aqueous reaction Si(CH$_3$)(OH)$_2$-OSiH$_3$ + H2O (Si–O cleavage, low-k organosilicate cluster model), associative route in pure H₂O, 4 explicit waters in addition to the reactants by ωB97M-V/C-PCM//B3LYP-D4 (remark: this method missed its lab check; the change with temperature is unreliable) → log10 of the pseudo-first-order Eyring rate constant per bond in s⁻¹ at 80 °C in pure water -4.7, log10 of the pseudo-first-order Eyring rate constant per bond in s⁻¹ at 160 °C in pure water -3.5